| compound | symmetry | system | method | remark | result |
|---|---|---|---|---|---|
| beta-Si3N4 | - | B–H defect pair (B(Si)–H(i)), net spin 1 μB at charge -1 and 0 μB at charge -2, in a metastable form at charge -1 | HISS + one-dimensional multiphonon theory with HSE06 coupling | it has rearranged away from the named sites; one charge is never the lowest (negative U); the pair isn't bound at some charges; from an extrapolated curve; other routes probably dominate; such values missed their lab check badly, and real capture can be far faster | hole capture cross section by direct multiphonon emission at 300 K for the defect in charge state -2 1.2e-17 cm² |
| monoclinic HfO2 | P21/c | Au at an interstitial site (Au(i)), net spin 1 μB at charge 0 and 0 μB at charge -1 | r2SCAN + one-dimensional multiphonon theory with HSE06 coupling | one charge is never the lowest (negative U); one vibration describes it poorly; depends on where the coupling is taken; such values missed their lab check badly, and real capture can be far faster | direct MPE electron capture cross section at 300 K (initial charge 0) 1e-15 cm² |
| wurtzite AlN | P63mc | N vacancy defect (Vac(N)), net spin 1 μB at charge +2 and 0 μB at charge +1 | DD-r2SCAN + one-dimensional multiphonon theory with HSE06 coupling | such values missed their lab check badly, and real capture can be far faster | hole capture cross section by direct multiphonon emission at 300 K for the defect in charge state +1 1.6e-19 cm² |
| monoclinic InGaZnO4 | P2/m | Os-on-Ga substitution (Os(Ga)), with its cations ordered, net spin 2 μB at charge +1 and 3 μB at charge 0 | r2SCAN + one-dimensional multiphonon theory with HSE06 coupling | a lower electronic state was found; one charge would lose its carrier to a band; such values missed their lab check badly, and real capture can be far faster | hole capture cross section by direct multiphonon emission at 300 K for the defect in charge state 0 2.3e-19 cm² |
| α-GaN | - | As–vacancy defect pair (As(N)–Vac(Ga)), net spin 1 μB at charge 0 and 0 μB at charge -1 | r2SCAN + one-dimensional multiphonon theory with HSE06 coupling | the same atoms are lower as another defect; it has rearranged away from the named sites; the carrier changes its orbital on the way; one vibration describes it poorly; a real capture probably passes through an excited state; one charge is never the lowest (negative U); other routes probably dominate; such values missed their lab check badly, and real capture can be far faster | hole capture cross section by direct multiphonon emission at 300 K for the defect in charge state -1 3e-18 cm² |
| 4H-SiC | - | S-on-Si substitution (S(Si)), on the quasi-cubic site of Si, net spin 0 μB at charge 0 and 1 μB at charge -1, in a metastable form at charge 0 | DD-r2SCAN + one-dimensional multiphonon theory with HSE06 coupling | from an extrapolated curve; such values missed their lab check badly, and real capture can be far faster | direct MPE electron capture cross section at 300 K (initial charge 0) 2.2e-14 cm² |
| diamond cubic Si | - | C–H defect pair (C(Si)–H(i)), net spin 1 μB at charge 0 and 0 μB at charge -1 | DD-r2SCAN + one-dimensional multiphonon theory with HSE06 coupling | such values missed their lab check badly, and real capture can be far faster | direct MPE electron capture cross section at 300 K (initial charge 0) 3.1e-14 cm² |
| rutile TiO2 | P42/mnm | Ag-on-Ti substitution (Ag(Ti)), net spin 0 μB at charge +1 and 1 μB at charge 0 | HISS + one-dimensional multiphonon theory with HSE06 coupling | the same atoms are lower as another defect; depends on the cell's size; from an extrapolated curve; other routes probably dominate; such values missed their lab check badly, and real capture can be far faster | direct MPE electron capture cross section at 300 K (initial charge +1) 1.2e-24 cm² |
| alpha-Al2O3 | R-3c | Br-on-O substitution (Br(O)), net spin 1 μB at charge 0 and 0 μB at charge -1 | HSE06 + one-dimensional multiphonon theory | one charge is never the lowest (negative U); from an extrapolated curve; near or past the s-wave limit, so it only shows fast capture; such values missed their lab check badly, and real capture can be far faster | direct MPE electron capture cross section at 300 K (initial charge 0) 1.5e-14 cm²; direct MPE electron capture cross section at 150 K (initial charge 0) 1.5e-14 cm²; direct MPE electron capture cross section at 450 K (initial charge 0) 1.8e-14 cm²; Cn (300 K, direct multiphonon capture, defect charge q = 0 before capture) 2.9e-07 cm³/s; Eσ for electron capture near 300 K, initial charge state q = 0 0.01 eV |
| β-Ga2O3 | C2/m | As-on-O substitution (As(O)), on the O site with 4 Ga neighbours at a mean 2.01 Å, net spin 1 μB at charge +4 and 0 μB at charge +3 | HSE06 + one-dimensional multiphonon theory | it has rearranged away from the named sites; one charge is never the lowest (negative U); an unsure charge correction; one vibration describes it poorly; other routes probably dominate; such values missed their lab check badly, and real capture can be far faster | direct MPE electron capture cross section at 300 K (initial charge +4) 1.1e-17 cm²; direct MPE electron capture cross section at 150 K (initial charge +4) 9.8e-18 cm²; direct MPE electron capture cross section at 450 K (initial charge +4) 1.7e-17 cm²; Cn (300 K, direct multiphonon capture, defect charge q = +4 before capture) 2.4e-10 cm³/s; Eσ for electron capture near 300 K, initial charge state q = +4 0.02 eV |
| low quartz (SiO2) | - | B–vacancy defect pair (B(Si)–Vac(O)), net spin 1 μB at charge 0 and 0 μB at charge -1 | r2SCAN + one-dimensional multiphonon theory with HSE06 coupling | the pair isn't bound at some charges; one vibration describes it poorly; other routes probably dominate; such values missed their lab check badly, and real capture can be far faster | hole capture cross section by direct multiphonon emission at 300 K for the defect in charge state -1 3.8e-18 cm² |
| monoclinic ZrO2 | P21/c | S on O's site, on the O site with 3 Zr neighbours at a mean 2.09 Å, net spin 1 μB at charge +1 and 0 μB at charge 0 | DD-r2SCAN + one-dimensional multiphonon theory with HSE06 coupling | it has rearranged away from the named sites; one charge is never the lowest (negative U); from an extrapolated curve; other routes probably dominate; depends on where the coupling is taken; such values missed their lab check badly, and real capture can be far faster | direct MPE electron capture cross section at 300 K (initial charge +1) 1.9e-23 cm² |
| diamond-cubic Ge | Fd-3m | Cu on Ge's site, net spin 1 μB at charge -2 and 0 μB at charge -3 | r2SCAN + one-dimensional multiphonon theory with HSE06 coupling | one charge would lose its carrier to a band; the carrier changes its orbital on the way; from an extrapolated curve; such values missed their lab check badly, and real capture can be far faster | direct MPE electron capture cross section at 300 K (initial charge -2) 4.3e-21 cm² |
| zinc-blende SiGe | F-43m | Hg on Si's site, an ordered alloy, net spin 1 μB at charge -1 and 0 μB at charge -2 | DD-r2SCAN + one-dimensional multiphonon theory with HSE06 coupling | other routes probably dominate; such values missed their lab check badly, and real capture can be far faster | direct MPE electron capture cross section at 300 K (initial charge -1) 3.2e-21 cm² |
| hexagonal La2O3 | P-3m1 | Y-on-La substitution (Y(La)), net spin 0 μB at charge 0 and 1 μB at charge -1 | DD-r2SCAN + one-dimensional multiphonon theory with HSE06 coupling | from an extrapolated curve; such values missed their lab check badly, and real capture can be far faster | direct MPE electron capture cross section at 300 K (initial charge 0) 3.4e-15 cm² |
| CuAu-type InGaAs2 | - | Pt-on-Ga substitution (Pt(Ga)), net spin 1 μB at charge 0 and 0 μB at charge -1 | HISS + one-dimensional multiphonon theory with HSE06 coupling | other routes probably dominate; such values missed their lab check badly, and real capture can be far faster | direct MPE electron capture cross section at 300 K (initial charge 0) 7e-22 cm² |
| rutile SnO2 | - | W-on-Sn substitution (W(Sn)), net spin 0 μB at charge +2 and 1 μB at charge +1 | r2SCAN + one-dimensional multiphonon theory with HSE06 coupling | such values missed their lab check badly, and real capture can be far faster | direct MPE electron capture cross section at 300 K (initial charge +2) 3.5e-14 cm² |